Co2RuNi2Si10 (Imm2) by optB88-vdW (remark: doubtful: it includes the strain energy of another functional's geometry) => mixing energy relative to Co3Ni2Si10 and Ru3Ni2Si10 in the Immm structure 4.356 meV per atom